Computed values

Crystal & Space group & System & Method & Remark & Result \\
\hline
FrBrCl & C2/m & at 3 GPa & r2SCAN meta-GGA & - & frequency of the lowest Γ-point optical mode (negative values denote imaginary frequencies) 20.43 cm⁻¹; orientationally averaged electronic relative permittivity ε_r,∞ 3.674; isotropically averaged refractive index n(λ → ∞) 1.917 \\
RbIF2 & C2/m & - & MN12-SX & - & calculated bandgap 3.25 eV \\
Zr3HfO & Pm-3m & - & AM05 & - & D(E) averaged from about 0.2 eV below to about 0.2 eV above E_F 0.771 states/eV per atom \\
Ni3Ti2ZrSi3 & P3m1 & ε_biax = +3% in the (0001) plane, all other strains zero & GGA-PBEsol & doubtful & orientationally averaged electronic relative permittivity ε_r,∞ 21.69; isotropically averaged refractive index n(λ → ∞) 4.657 \\